{"compound": "amorphous Al2O3 with 7.2 OH per nm²", "system": "reaction MoCl5 → MoCl4* + Cl* at a full inhibitor layer of pivalic acid (bound by tBuCOOH + OH* → C5H9O2* + H2O; 3.6 per nm²), less one molecule per cell,, 1.11 nm² cell, gas at 10 Pa", "method": "transition-state theory on optB88-vdW//r²SCAN+rVV10", "remark": "not checked against measurements; from a constrained structure, not a true saddle; one patch of a glass that a learned potential made; the constraint may raise the top; the slab has a lower form; with estimated vibrations", "Arrhenius Ea of the reaction from the adsorbed state at 400 °C [eV]": 0.80, "log10 of the first-order rate constant for reaction of the adsorbed species, in s⁻¹, at 400 °C": 4.4, "log10 of the reaction probability per surface collision at 400 °C": -5.6}
{"compound": "amorphous In-Zn oxide (In:Zn = 2:1)", "system": "H atom (neighbours In at 1.82 Å (which has 5 O), In at 2.28 Å (4 O); nearest O at 2.51 and 2.68 Å) at an O vacancy holding two H (charge 0; as two H on metals; the missing O was bonded to 4 In; nearest metals In at 2.1 Å, In at 2.2 Å, In at 2.7 Å, In at 3.0 Å and In at 3.5 Å)", "method": "HSE06 on r²SCAN geometries", "remark": "such values missed their lab check, which had only other elements; a learned potential made the glass; the structure isn't a minimum in HSE06", "C_Q (e²qQ/h) of ²H [MHz]": 0.050, "electric-field-gradient (EFG) asymmetry η": 0.09}
{"compound": "interstitial O at the asymmetric 53° grain boundary (12 -10 -2 3)/(-4 -6 10 13) in hcp Ru", "system": "site ranked 135 of 161 from the most stable by a learned potential, 0.77 solute atoms per nm²", "method": "DFT (PBEsol)", "remark": "not checked against measurements; may depend on the cell's size", "solute segregation energy with respect to the most stable solute site in bulk Ru (negative for attraction) [eV]": -0.12}
{"compound": "gaseous HfCl3(NEtMe)", "system": "name: trichloro(ethylmethylamido)hafnium", "method": "r²SCAN-D4//ωB97X-D3(BJ)", "remark": "not checked against measurements", "vertical ionization energy [eV]": 8.74, "adiabatic ionization energy [eV]": 8.24, "adiabatic electron affinity Eea [eV]": 0.61, "anion vertical electron detachment energy (VEDE) [eV]": 1.65}
{"compound": "AlN, layered hexagonal, buckling suppressed by constraint, Lu dopant on 16.7% of cation sites", "system": "stress-free, one quasi-random Al40Lu8N48 cell", "method": "HSE06 on r²SCAN+rVV10 geometries", "remark": "not checked against measurements", "VBM relative to wurtzite, aligned at the anions [eV]": 1.35, "conduction band edge position relative to the wurtzite conduction band edge, aligned at the anions [eV]": 0.03}
{"compound": "HfO₂:Mg (Pca2₁, 9.38% cation-site substitution, 4.69% of O sites vacant for charge balance)", "system": "stress-free, one quasi-random Hf29Mg3O61 cell, single domain, axis 1 the long one and 3 along the polarization as counted from fluorite", "method": "r2SCAN meta-GGA", "remark": "not checked against measurements; uncertain, as one strain is very soft", "piezoelectric tensor component d31 [pm/V]": 0.5, "piezoelectric tensor component d32 [pm/V]": -2.0, "piezoelectric tensor component d15 [pm/V]": 2.0, "piezoelectric tensor component d24 [pm/V]": 13.8}
{"compound": "bixbyite In2O3", "space_group": "Ia-3", "system": "interstitial H next to interstitial O, charge +1, C1 symmetry, local vibrational mode: the highest of 4, mainly a stretch of O-H", "method": "RPBE at r²SCAN's lattice", "remark": "rough, as the stretch pulls hard on its neighbours", "ω_harm (80-site cell, 1 k-point) [cm^-1]": 2416}
{"compound": "the aqueous oxidation of the Ge-Ge bond of GeH(GeH3)F-GeH3 (a cluster model of germanium) by peracetic acid", "system": "3 further explicit waters, etchant at 1 mol/L, multistep oxidation", "method": "LC-ωPBE-D3(BJ)/SMD//B3LYP-D4", "remark": "this method missed its lab check", "ΔG of the reactant complex vs. separated reactants (25 °C) [kJ/mol]": 24.5, "free energy of the adduct intermediate relative to the isolated reactants at 25 °C [kJ/mol]": 59.7, "Gibbs free energy change from the free reactants to the second transition state (Ge–O bond forms as the Ge–Ge and O–O bonds break) at 25 °C [kJ/mol]": 139.9, "Gibbs energy ΔG of the post-reactive complex relative to the reactants at infinite separation (25 °C) [kJ/mol]": -352.8}
{"compound": "AuLi₂Sn", "space_group": "F-43m, cubic", "system": "r2SCAN structure", "method": "PBEsol + Boltzmann transport with a constant mean free path", "remark": "the same calculation in r2SCAN missed its lab check", "295 K Hall concentration (unsigned, from the mean Hall coefficient) [×10²² cm⁻³]": 2.77, "Hall-effect mobility at 295 K per nm of carrier mean free path [cm2/V·s]": 1.88}
{"compound": "Si(001)-2×1 with all other surface sites capped by H", "system": "band of the Si-H stretch of SiH2 bonded to Cl and Ge (2 modes per cell) at the reacting site after the step SiH2Cl2(g) → SiH2Cl* + Cl* (at neighbouring atoms of two dimers in one row (bare Ge and bare Ge)), 2.4 nm² cell", "method": "rev-vdW-DF2", "remark": "the product may have lower forms", "average length of the bonds undergoing the stretching vibration [Å]": 1.496}
{"compound": "OH-terminated amorphous HfO₂ (6.7 OH nm⁻²)", "system": "reaction O-H* + Ru(PhEt)(Et-chd) → O-Ru(Et-chd)(PhEt·H)* (Ru(PhEt)(Et-chd) = (1-ethyl-1,4-cyclohexadiene)(ethylbenzene)ruthenium), 1.19 nm² cell", "method": "HSE06-D3(BJ)//r²SCAN+rVV10", "remark": "not checked against measurements; one patch of a glass that a learned potential made", "adsorbed-product state energy with respect to the isolated reactants (with annealing of the surface) [eV]": -0.55}
{"compound": "one W-for-Si substitution 4.4 Å deep in C54-type TiSi₂(111) with Si termination", "system": "axes a < b < c", "method": "r²SCAN+rVV10 on rescaled rev-vdW-DF2 geometries", "remark": "the same calculation in rev-vdW-DF2 missed its lab check on pure metals; the clean surface is partly reconstructed", "E_f(W_Si) with respect to solid W and Si [eV]": 2.01}